Simulation summary

- Sr8RuIr3 [Pm-3m]: PET-OMat-S (machine-learned potential) (remark: doubtful: the cell and its end members may not have kept one structure) excess enthalpy over a mechanical mixture of Fm-3m Sr2Ir and Fm-3m Sr2Ru -2.473 meV per atom
- Sr4IrRu [P4/mmm, tetragonal]: HSE06 (remark: doubtful: the cell and its end members may not have kept one structure) excess enthalpy over a mechanical mixture of Fm-3m Sr2Ir and Fm-3m Sr2Ru -5.958 meV per atom